Crystal; Symmetry; Case; Method; Remark; Result
hcp Au; P63/mmc; started as hcp; PBEsol; doubtful; total energy with respect to the face-centered cubic phase 3.22 meV per atom
AgCuGa2Se4; I-42m, #121; -; PBEsol; -; lowest optical phonon frequency at Γ (imaginary shown as negative) 46.66 cm^-1
BaCuAgSnGe; C2; on the lattice of BaAuAgSnGe; PBEsol; -; "average nearest-neighbour interatomic distance 2.823 Å; average nearest-neighbor distance at the 4-coordinate Cu site 2.687 Å"
In2Al2AsSb3; R3m, #160; -; PBEsol; -; bulk modulus B 51 GPa
Al3B2P5; R3m, #160; -; r2SCAN+rVV10; -; electron band mass 0.38 m0
Cu2Al2SeSTe2; C2, #5; -; LDA; -; volume 22.4 Å³ per atom
TaAlAg4; F-43m, #216; -; r²SCAN; -; volume 17.7 Å³ per atom
NiCu2In4; R-3m, #166; (0001) plane strained biaxially by +3%; HSE06; doubtful; strain energy 9.775 meV per atom
Be2SSe; I-42d; at 15 GPa; DD-r2SCANH; -; theoretical smallest valence-to-conduction band gap at the same k-point 3.878 eV
Sc3Y2GaN6; P3m1, #156; -; PBEsol; -; ε(0) 37.2
GaAl3As3Sb; Cm, #8; -; GFN1-xTB (tight binding); without LO-TO splitting; ω_max(Γ) 360 cm^-1
ordered Si0.5Sn0.5; Iba2, #45; -; rev-vdW-DF2; -; theoretical band gap 0.00 eV
ScHfSb; P4/nmm, #129; -; r2SCAN+rVV10; -; density of electronic states g(E) within roughly 0.2 eV on either side of the Fermi level 0.762 states/eV per atom
MgNbNi2; P4/mmm, #123; -; AM05; -; volume 13.8 Å³ per atom
HgZn3S3Se; R3m, #160; -; PET-OMAD-S (machine-learned potential); -; formation energy -0.62 eV atom⁻¹
CrB-type niobium monoboride; -; (010) plane strained biaxially by +3%; r²SCAN; -; lowest optical phonon frequency at Γ (imaginary shown as negative) 197.7 cm^-1
Na2InSbBr6; R3, #146; -; TASK; -; hole effective mass (harmonic mean over directions) 0.599 m0
ZrRh2Au; P4/mmm, #123; keeping the ZrRh2Cu lattice; HSE12s; -; theoretical band gap 0.00 eV
Ru2CO; I41/amd, #141; -; PBEsol; -; volume 10.5 Å³ per atom
CaMgScAg3; I4/mmm; -; PBEsol; -; "longitudinal wave velocity of the polycrystalline aggregate 3.663 km s⁻¹; shear sound speed (polycrystalline) 1.462 km s⁻¹; θ_D^el 180.3 K"
MgTaAu2; I4/mmm, #139; -; vdW-DF-cx; -; volume 17.4 Å³ per atom
BaCuScSe3; P21/m; -; PBEsol; -; "polycrystalline shear modulus in the Voigt-Reuss-Hill approximation 30.32 GPa; E_VRH 76.21 GPa; VRH Poisson's ratio 0.257; longitudinal wave velocity of the polycrystalline aggregate 4.084 km s⁻¹; shear sound speed (polycrystalline) 2.337 km s⁻¹"
Cs2KZrOH5; I4mm; -; HSE06; -; formation energy -0.71 eV atom⁻¹
AlPS3Se; P1; +0.8% biaxial strain in the (001) plane; PET-OMat-S+D3(BJ) (machine-learned potential); -; volume 22.6 Å³ per atom
NaK2I3; I4/mmm, #139; -; TM; -; formation energy -1.60 eV atom⁻¹
SnSi5; I-4m2; -; WC; -; formation energy 0.09 eV atom⁻¹
Li2BaTiO4; I-42m, #121; -; r²SCAN; -; "theoretical density 4.110 g cm⁻³; average nearest-neighbour interatomic distance 1.994 Å; cell parameter a 5.440 Å; unit-cell parameter c 7.185 Å; average nearest-neighbor distance at the 4-coordinate Ti site 1.826 Å"
scandium monogermanide (ScGe); Cmcm, #63; +3% shear deformation between [001] and [100]; PET-OMAD-S (machine-learned potential); -; "strain energy 5.284 meV per atom; shear component of the stress tensor 3.059 GPa"
Cd3SnSe4; I-42m, #121; keeping the Cd3ZnSe4 lattice; TASK; -; theoretical band gap 1.78 eV
CaIrSn; P4/nmm, #129; at 6 GPa; r2SCAN+SOC; -; theoretical band gap 0.00 eV
polonium dioxide (PoO2); Fm-3m, #225; (001) plane strained biaxially by +3%; PBEsol; without LO-TO splitting; ω_max(Γ) 457 cm^-1
Ca4N4SeS; C2, #5; -; PET-MAD-S 1.6 (machine-learned potential); -; "polycrystalline shear modulus in the Voigt-Reuss-Hill approximation 30.62 GPa; E_VRH 77.28 GPa; highest Gamma-point phonon wavenumber of the calculated cell 1610 cm^-1; energy relative to the composition-weighted average of Ca2N2S and Ca2N2Se in their C2/c forms 1.999 meV per atom; VRH Poisson's ratio 0.262; longitudinal wave velocity of the polycrystalline aggregate 5.633 km s⁻¹"